Computed values

Sn3CdS2Se2 (space group R-3m) by DFT-r2SCAN (remark: doubtful: the gap is so narrow that the bands may be inverted) -> mean electron mass 0.25 electron masses
Au2KP (space group #122), +1.5% biaxial strain in (001), no Poisson relaxation by TPSS (remark: doubtful) -> mean electron mass 0.17 electron masses
C8H6N2O2S4 (space group #2), at a pressure of 0.5 GPa by r²SCAN+D3(BJ) -> mean electron mass 0.91 electron masses
high-temperature hexagonal barium monoaluminate, +2.4% biaxial strain in (0001), no Poisson relaxation by DFT-HSE06 -> mean electron mass 0.44 electron masses
AgAl5S7Se (space group #160) by vdW-DF-cx -> mean electron mass 0.25 electron masses
Ga6InP7 (space group #119) by TM -> mean electron mass 0.33 electron masses
BaGa4O7 (space group #31) by DFT-PBEsol -> mean electron mass 0.33 electron masses
barium metaniobate (space group #51) by DFT-PBEsol -> mean electron mass 0.62 electron masses
CdIn2GeP4 (space group I-42m) by DFT-PBEsol -> mean electron mass 0.06 electron masses
LiZrRhSn (space group F-43m) by DFT-PBEsol -> mean electron mass 2.83 electron masses
C4H12I4N2 (space group #2) by rVV10 (remark: doubtful) -> mean electron mass 1.25 electron masses
CrI6MgRb (space group #149) by DFT-HSE06 (remark: doubtful: two programs disagree under PBEsol) -> mean electron mass 3.89 electron masses
GaSe2Te2TlZn (space group #5), keeping the ZnInGaSe2Te2 lattice by TASK -> mean electron mass 0.22 electron masses
C20H28Se4 (space group P-1) by r²SCAN+D3(BJ) -> mean electron mass 1.32 electron masses
Hg8Se5Te3 (space group #8) by r²SCAN+rVV10 -> mean electron mass 0.19 electron masses
strontium nitride hydride (space group #227) by DFT-r2SCAN -> mean electron mass 0.72 electron masses